Experimentally, YSb (NaCl type, Fm-3m) has a formation enthalpy of -53 kcal/mol, or -1.15 eV/atom. According to r²SCAN+rVV10, hexagonal YSb (No. 194) has an enthalpy of formation of -1.20 eV per atom.

At the r2SCAN level, hexagonal LiB (No. 194) shows an enthalpy of formation of -0.22 eV per atom.

At the PBE level, rhombohedral Li<sub>8</sub>Pb<sub>3</sub> (No. 166) shows an enthalpy of formation of -0.33 eV per atom.

According to r²SCAN+rVV10, Mg7Bi4Te (R-3m) has an enthalpy of formation of -0.40 eV per atom.